| Crystal | Case | Method | Remark | Result |
|---|---|---|---|---|
| a free-standing (011) film of 8 cation layers cut from polar orthorhombic (Pca21) Hf0.5Zr0.5O2 | polar axis c, Hf and Zr in alternate planes, with 3 × (O replaced by 2 F) on each face per 37 Å² cell | r2SCAN+rVV10 | not checked against measurements | bulk energy difference ΔE, parent phase minus monoclinic (P21/c) phase 38.7 meV per cation; vacuum level on the side the polarization points toward minus that on the opposite side -1.20 eV |
| Pca2_1 HfO2 (101) slab in vacuum (8 cation layers) | polar along c, added OH⁻/H⁺ ion pairs at 2 per 36 Å² cell, anion on the positive face and cation on the negative | LDA on r2SCAN+rVV10 geometries | not checked against measurements | bulk energy difference ΔE, parent phase minus monoclinic (P21/c) phase 48.6 meV per cation |
| isolated slab with 7 metal-atom layers built from bulk P42/nmc ZrO2 in the (110) orientation | indexing cell: 3.6 × 3.6 × 5.2 Å, adsorbates: none | PBEsol on r2SCAN+rVV10 geometries | not checked against measurements | bulk energy difference ΔE, parent phase minus monoclinic (P21/c) phase 78.7 meV per cation |